Simulation summary

CCHCHCHCCHC* + O* → CCHCCHCHCC* + OH* on Ru(10-11) / rev-vdW-DF2 / carbon-hydrogen distance in the activated complex (bond being broken): 1.42 Å / d$_{TS}$(H-O), forming bond: 1.28 Å / ν$_{imag}$ of the transition state (magnitude, slab frozen): 1589 cm⁻¹ / Q$_{ads}$^TS (Bader, net): -2.14 e / ZPE correction to the forward barrier: -0.15 eV
cyclo[CH(O)CH$_{2}$CH$_{2}$CHCHCH]* + O* → cyclo[CH(O)CH$_{2}$CHCHCHCH]* + OH* on Mo(110) / rev-vdW-DF2 / carbon-hydrogen distance in the activated complex (bond being broken): 1.55 Å / d$_{TS}$(H-O), forming bond: 1.17 Å / ν$_{imag}$ of the transition state (magnitude, slab frozen): 1174 cm⁻¹ / Q$_{ads}$^TS (Bader, net): -2.33 e / ZPE correction to the forward barrier: -0.13 eV